Calculated properties

Si₀.₅Ge₀.₅(100)-(2×1) with one H per dimer atom plus 19.6 additional O per nm², recoil ejection of OH from the surface, one run with OH recoiling as a unit at an initial 7.25 eV along the outward normal, bound to the surface by 1 O–Si bond, its O starting 1.43 Å below the uppermost atom, 1.22 nm² supercell at 0 K by r²SCAN molecular dynamics → displacement of the most displaced slab atom as the departing OH clears the surface 0.79 Å
chlorinated α-Al2O3(0001), with 5.1 terminal Cl and 5.1 bridging OH per nm², recoil ejection of AlCl from the surface, kick along the outward normal to the group fragment of 1 Al and 1 Cl as a whole, which has 3 Al-O bonds to the surface and whose Al lies 2.09 Å below the highest atom, 1.37 nm² cell at 0 K, one trajectory after a recoil of 20.64 eV by r²SCAN molecular dynamics → largest displacement in the slab (as the fragment of 1 Al and 1 Cl comes clear) 0.51 Å
rearranged form of fluorinated monoclinic HfO2(-111), with F, then modified (O replaced by 2 F: 4.6 per nm²), recoil ejection of HfF4 from the surface, kick along the outward normal to the group HfF4 as a whole with ligands that it shared with its neighbours, which has 2 Hf-F and 2 F-Hf bonds to the surface and whose Hf lies 1.26 Å below the highest atom, 1.31 nm² cell at 0 K, one trajectory after a recoil of 4.253 eV by r²SCAN molecular dynamics (remark: may be off, as the trajectory didn't conserve energy well) → displacement of the most displaced slab atom as the departing HfF₄ clears the surface 0.97 Å